PdSn2O6 (P42/mnm, #136), (111) facet by r²SCAN (remark: may be polar) => surface energy γ 1.67 J m-2
AgBiTi2O6 (R3), (02-21) surface by r2SCAN+rVV10 => surface energy γ 1.06 J m-2
WP (P42mc, #105), (110) facet by r²SCAN => surface energy γ 2.00 J m-2
BPH4 (Pmn21, #31), (001) facet by r2SCAN+rVV10 (remark: may be polar) => surface energy γ 0.22 J m-2
ScHfB4 (P6/mmm, #191), (0001) facet by r²SCAN => surface energy γ 3.49 J m-2
Ca2PdO4 (Pbam, #55), (130) facet by r²SCAN => surface energy γ 1.54 J m-2
ternary skutterudite Ge3Ir2Se3 (R-3), (10-11) surface by r2SCAN+rVV10 => surface energy γ 1.20 J m-2
HfCuSi2 (P4/nmm, #129), (111) facet by GGA-PBEsol => surface energy γ 1.84 J m-2
NiCuAl2 (Fm-3m), (110) surface, no spin by r²SCAN => surface energy γ 1.45 J m-2
CsYZnTe3 (Cmcm, #63), (011) facet by r²SCAN => surface energy γ 0.29 J m-2
Sb4TeSe5 (R-3m, #166), (10-17) facet by r2SCAN+rVV10 => surface energy γ 0.35 J m-2
Rb3ReO5 (P-3, #147), (10-10) facet by r²SCAN (remark: perhaps lowered by a distortion) => surface energy γ 0.24 J m-2